Calculated properties

Fe5Al2Si (Fmmm), Ga substituting for Al, 1 in 8 | DFT-PBEsol | lattice constant a: 5.553 Å | lattice constant b: 5.556 Å | lattice constant c: 11.24 Å | mean distance from the doped site to its 14 nearest neighbours: 2.608 Å | change in volume per atom: 0.138 %
Sn₅Se₄ (tin selenide) (#14) | DFT-PBEsol | lattice constant a: 7.368 Å | lattice constant b: 5.676 Å | lattice constant c: 12.13 Å
InAl₃As₃Sb (#38) | DFT-r2SCAN | lattice constant a: 4.175 Å | lattice constant b: 8.358 Å | lattice constant c: 11.82 Å
TaMoS₃Te (#10), W substitutional on Mo, site fraction 1/4 | r2SCAN+D3(BJ) | lattice constant a: 5.791 Å | lattice constant b: 3.216 Å | lattice constant c: 13.07 Å | mean distance from the doped site to its 6 nearest neighbours: 2.478 Å | change in volume per atom: -0.048 %
Sc₃N₂ (scandium nitride) (#164) | DFT-r2SCAN | lattice constant a: 3.211 Å | lattice constant c: 7.921 Å
WMoSiGe3 (Amm2) | DFT-r2SCAN | lattice constant a: 4.655 Å | lattice constant b: 4.660 Å | lattice constant c: 8.094 Å
Ti-Ru compound Ti₅Ru₇ (#164) | DFT-r2SCAN | lattice constant a: 5.155 Å | lattice constant c: 7.961 Å | density: 8.582 g/cm³ | mean distance to the nearest neighbour: 2.602 Å | mean distance from Ti to its 6 nearest neighbours: 2.820 Å
HfZr₂SnSe₈ (hafnium zirconium tin selenide) (#164), Pb substitutional on Sn, site fraction 1/4 | r2SCAN+D3(BJ) | lattice constant a: 3.799 Å | lattice constant c: 24.75 Å | mean distance from the doped site to its 6 nearest neighbours: 2.776 Å | change in volume per atom: 0.435 %